DFT results

We ran ωB97X-D3(BJ) on the gas-phase reaction Hf(CH3O)3Cp + SiH(NH2)3 → HfH(CH3O)3 + Si(NH2)3(cyclo[CHCHCHCHCH]) (second reactant: a molecular model of a hydride on nitride; surface modeled: silicon nitride) and found that its bond length r(Hf–C) (reactant 1, reacting bond) is 2.51 angstrom, its Mayer's bond order for the reacting hafnium-carbon bond in the first-listed reactant is 1.56, its first reactant's Hirshfeld charge on hafnium is 0.73 e, its second reactant's reacting Si–H bond length is 1.49 angstrom, its BO_Mayer(Si–H) of the reacting bond in reactant 2 is 0.95 and its Hirshfeld charge of the silicon atom in the second reactant is 0.42 e.

When CHC(CF3)O on Ru(0001) is calculated with rev-vdW-DF2 (remark: this method missed its lab check), the E_f (vs. CH4(g), H2O(g), HF(g), H2(g)) is 4.22 eV.

We ran DFT-LDA on rutile-structured TiO2 ((100) film clamped to the lattice of WO2, space group C2, the ideal rutile cell's axes) (remark: not checked against measurements; one mode may be slightly unstable) and found that its lattice parameter a is 4.472 angstrom, its b lattice parameter is 4.860 angstrom, its unit cell parameter c is 2.755 angstrom and its formula unit volume Vfu is 29.93 Å3.

We ran r2SCAN on r2SCAN+rVV10 geometries on a surface Si atom (bonded to 3 O, and to N of the adsorbate; 2.1 Å below the adsorbate-free surface's top heavy atom) beside reacted Sn(NMe2)4 (split into C7H21N3Sn (with CH3 from the slab, with no bond to the surface) and C2H6N (on Si)) on α-cristobalite-type SiO2(101) with 4.9 CH3/nm² attached to surface silicon atoms (coverage 0.61 per nm²) (remark: other products may be lower) and found that its Q_Bader of Si (ground state) is 3.20 e and its Si Bader charge (core-hole state, incl. hole charge) is 3.40 e.